DFT results

[r2SCAN on HSE06 geometries] quartz (SiO2) [P3221, #154], Si-site C adjacent to a H interstitial defect (C_Si–H_i), charge 0, spin 1/2, about C1 symmetry, nucleus: O with 1 C at 1.37 Å and 1 Si at 1.65 Å, 1.37 Å from the atom with the most spin (remark: this charge is never the stable one): quadrupole coupling eQVzz/h of ¹⁷O = -9.09 MHz, net spin on the atom (in its Voronoi cell) = 0.084 electrons
[r2SCAN on HSE06 geometries] monoclinic HfO2, Hf-site Fe (Fe_Hf), charge -2, spin 2, about C1 symmetry, nucleus: O with 3 Hf at 2.11 to 2.19 Å and 1 Fe at 2.23 Å, 2.23 Å from the atom with the most spin, mean of 2 alike: quadrupole coupling eQVzz/h of ¹⁷O = -0.68 MHz, net spin on the atom (in its Voronoi cell) = 0.031 electrons